We ran rMS-RPBEl on CaAuP (P63/mmc) and found that its E$_{form}$ is -0.90 eV per atom. When MgScCu (I4mm, no. 107) is calculated with DFT (LDA), the E$_{form}$ is -0.12 eV per atom. We ran rMS-RPBEl on WPdNi$_{2}$Ge$_{2}$ (P4mm, no. 99) (remark: doubtful: it includes the strain energy of another functional's geometry) and found that its E$_{form}$ is -0.17 eV per atom. When TaMo2N3 (R32) is calculated with r²SCAN+SOC, the E$_{form}$ is -0.72 eV per atom.